Calculated properties

crystal  space group  case  measured  theory  remark  result
Fe3Re  P6_3/mmc, no. 194  (0001)-oriented surface, 8.1 Å thick film  -  r²SCAN  doubtful: it includes the strain energy of another functional's geometry  surface formation energy 2.28 J m-2
β-MnO2  -  (001)-oriented surface, 5.7 Å thick film  MnO2 (β, P42/mnm): electron affinity 5.29 eV (pyrolytic, n-type, high vacuum after heat treatment)  PBEsol  not the ground state  electron affinity (EA) 5.62 eV
Al6NbTi  C2/m, no. 12  neutral V_Al (next to 8 Al, 1 Nb and 3 Ti), 24-site supercell  -  PW91  -  density of states within about 0.4 eV of the Fermi energy 0.498 states/eV per atom
Hf2SiGeTe8  Cm  -  -  LDA  doubtful: it includes the strain energy of another functional's geometry  formation energy referenced to the Cmc21 phases of HfGeTe4 and HfSiTe4 0.596 meV atom⁻¹
TaZrC2  R-3m, no. 166  neutral H_i, 28-site supercell  -  r²SCAN  -  displacement d_max of the most displaced host atom 0.085 Å
NaHS  -  (100)-oriented film, with a thickness of about 11 Å, orientation given in the ordered crystal's own axes  -  PBEsol  -  electron affinity (EA) 1.99 eV
CoFe  -  (010) film, about 10 Å thick ({110} on the underlying cubic axes)  -  PBEsol  -  density of states within about 0.2 eV of the Fermi energy 0.926 states/eV per atom; DOS spin polarization near E_F -61.07 %; largest atomic spin magnetic moment 2.776 Bohr magnetons
AlScN2  P4/mmm, no. 123  (110)-oriented surface, 8.6 Å thick film  -  HSEsol  -  ionisation energy 4.32 eV
Pb  Fm-3m, no. 225  -  -  PBE  doubtful  density of states within about 0.4 eV of the Fermi energy 0.513 states/eV per atom
WGe2  I4/mmm, no. 139  (001)-oriented surface, 12.4 Å thick film  -  PBE  -  average nearest-neighbor distance ⟨d_NN⟩ 2.700 Å; slab thickness d between the centres of the outermost atoms 11.09 Å; shortest interatomic distance d_min 2.682 Å
MoW3S3Se5  P3m1, no. 156  neutral S_Se (site 2 of 5), 36-atom simulation cell, with respect to the elemental phases  -  PBE+D3(BJ)  -  E_f -0.60 eV
wurtzite CdTe  P63mc  (10-10) surface, 11.9 Å film  CdTe (F-43m): ionisation energy 5.9 eV (sum of gap and electron affinity)  RPBE+D3  -  ionisation energy 5.17 eV
Al2AsP  P3m1  (11-20) surface, 11.9 Å film  -  LDA  -  ionisation energy 5.59 eV
Ga4TeSSe2  P3m1, no. 156  Sb_S, 1/4 substitution  -  PBE+D3(BJ)  doubtful  substitution energy 1.78 eV
Mn2NiAuSb2  R3m  (11-20) surface, 6.4 Å film  -  PBE  -  density of states within about 0.2 eV of the Fermi energy 0.497 states/eV per atom; DOS spin polarization near E_F 7.91 %; largest atomic spin magnetic moment 4.232 Bohr magnetons
Al5GaAs6  C2/m, no. 12  neutral Ga_Al (site 2 of 3), 36-atom simulation cell, with respect to the elemental phases  -  PBE  -  E_f 0.58 eV